hydroxylated α-Al$_{2}$O$_{3}$(0001) surface (15.3 bridging OH nm⁻²), reaction Fe(CO)5 → Fe(CO)4* + CO (neutral ligand's displacement), slab model with a 1.37 nm² lateral cell | r2SCAN+rVV10 (remark: not checked against measurements) | E$_{ads}$ before reaction (negative = bound): -0.58 eV | energy of reaction between isolated reactants and isolated products: 0.68 eV | reaction energy ΔE, separated reactants → adsorbed products (before desorption): 0.44 eV | energy required to desorb the gaseous product: 0.24 eV
AlN(10-10) (clean surface), etch step *Al + *NH2 + HF(g) → *Al-F + NH3(g) (HF turning NH2 into NH3; once the site has reacted with 2 HF), simulation box with 0.93 nm² in-plane area | HSE06-D3(BJ)//r2SCAN+rVV10 (remark: not checked against measurements) | adsorption energy E$_{ads}$ before reaction (negative = exothermic): -1.17 eV | E(separated products) − E(separated reactants): -0.49 eV